Calculated properties

orthorhombic ZnCd₂Se₃ (Imm2, orthorhombic), Li substituting for Zn by r²SCAN+rVV10 with HSE06 band edges (remark: further charges may be stable) => acceptor level (-1/0) above Ev 0.11 eV, acceptor level (-1/0) below Ec 1.60 eV
In2Si2O7 (C2/m), Mg on In's site by r²SCAN with HSE06 band edges (remark: further charges may be stable) => acceptor level (-1/0) above Ev 1.65 eV, acceptor level (-1/0) below Ec 3.06 eV
monoclinic ZrO2 (P21/c), Sr on Zr's site next to Y on Zr's site by DFT-HSE06 (remark: the host may rearrange around Sr_Zr–Y_Zr(0); the host may rearrange around Sr_Zr–Y_Zr(-1)) => acceptor level (-1/0) above Ev 0.87 eV, acceptor level (-1/0) below Ec 4.34 eV
M'-type yttrium tantalate, H interstitial by DFT-HSE06 => transition level (-1/+1) above Ev 4.16 eV, transition level (-1/+1) below Ec 1.52 eV